First-principles data

[r²SCAN] Mn2WSi (space group Fm-3m), (331) surface, no spin: work function = 4.63 eV
[r²SCAN] D8m Si3V5 (4 1 1): work function = 4.28 eV
[r²SCAN] Cr2Ir3Mn2Pt (1 1 1) (space group P-4m2): work function = 4.49 eV
[r²SCAN] Mn2Co3Si (space group Cmmm), (100) surface: work function = 4.53 eV
[r²SCAN] Al4LuMn2 (1 1 0) (space group I4/mmm): work function = 3.57 eV
[r²SCAN] CrH2 (2 1 3) (space group I4/mmm): work function = 3.96 eV
[r²SCAN] GaLiMn2 (1 1 0) (space group Fm-3m): work function = 4.08 eV
[r²SCAN] AlCoMn2 (1 0 0) (space group P42/mnm): work function = 4.32 eV